First-principles data

Within r2SCAN+rVV10, SnGeSeTe (space group Pmc21) is found to have an atomic volume of 27.9 Å^3/atom.